Computed values

indium gallium zinc oxide in P2/m, #10, F on the O site next to Li on the Zn site, Ga and Zn ordered in rows, charge +1, spin 1/2, on the O site with 3 In and 1 Zn at a mean 2.12 Å, about Cs symmetry, nucleus: F with 1 Li at 2.08 Å and 3 In at 2.28 to 2.32 Å, part of the defect, 2.83 Å from the atom with the most spin by DD-PBE0 on HSE06 geometries → ¹⁹F isotropic hyperfine interaction A_iso -2.73 MHz, ¹⁹F axial hyperfine parameter (A∥ − a_iso)/2 10.6 MHz, atomic spin population (Voronoi partitioning) 0.003 electrons